First-principles data

Within DFT-PBEsol, Pb2SbBr (space group P3m1) (on the lattice of Pb2SbI) is found to have an elastic constant C11 of 30.82 GPa, an elastic constant C12 of 9.50 GPa, an elastic constant C13 of 4.50 GPa, an elastic constant C33 of 2.11 GPa and an elastic constant C44 of 0.21 GPa.